Calculated properties

Ga8Se7S [P3m1], -3.6% biaxial strain in the (0001) plane
functional: PBE+D3(BJ)
calculated band gap: 1.39 eV

CuAgCl$_{2}$ [#123]
functional: B3LYP
calculated band gap: 2.33 eV